DFT results

an antiparallel bilayer of HfSe2 sliding from AbC AcB to AbC BaC stacking, at +2% biaxial strain, sites lettered from the bottom, anions in capitals / HSE06-D3(BJ) on r2SCAN+rVV10 geometries (remark: not checked against measurements) / change in the electrostatic potential step (vacuum above minus below): -77.5 mV / switchable 2D polarization (half the magnitude of the change in the vertical dipole per area): 0.343 pC/m
0°-aligned PtS₂-on-HfS₂ heterobilayer shifting laterally from AbC AbC to AbC BcA registry, sites lettered from the bottom, anions in capitals, strained to a common lattice / HSE06-D3(BJ) on r2SCAN+rVV10 geometries (remark: not checked against measurements) / change in the electrostatic potential step (vacuum above minus below): 72.6 mV / switchable 2D polarization (half the magnitude of the change in the vertical dipole per area): 0.321 pC/m
a parallel bilayer of PtSe2 on SnS2 sliding from AbC AbC to AbC BcA stacking, sites lettered from the bottom, anions in capitals, strained to a common lattice / HSE06-D3(BJ) on r2SCAN+rVV10 geometries (remark: not checked against measurements) / change in the electrostatic potential step (vacuum above minus below): 78.2 mV / switchable 2D polarization (half the magnitude of the change in the vertical dipole per area): 0.346 pC/m
antiparallel two-layer stack whose upper SnS₂ layer glides over the lower HfS₂ layer from AbC AcB to AbC BaC stacking order, sites lettered from the bottom, anions in capitals, strained to a common lattice / HSE06-D3(BJ) on r2SCAN+rVV10 geometries (remark: not checked against measurements) / change in the electrostatic potential step (vacuum above minus below): -33.2 mV / switchable 2D polarization (half the magnitude of the change in the vertical dipole per area): 0.147 pC/m